DFT results

Within DFT (r2SCAN), the barium gold phosphide BaAu2P2 (#139) (in the BaCu2P2 lattice) is found to have a D(E) averaged from about 0.2 eV below to about 0.2 eV above EF of 0.423 states/eV per atom.
the chromium cobalt germanide CrCo2Ge (#123) (external pressure of 4 GPa) was studied in DFT (PBEsol), where its D(E) averaged from about 0.2 eV below to about 0.2 eV above EF equals 0.489 states/eV per atom, its mean Fermi velocity ⟨vF⟩ equals 2.469 10⁵ m/s, its spin polarization ratio near the Fermi energy equals 87.81 % and its largest local magnetic moment (spin contribution) equals 2.054 μB.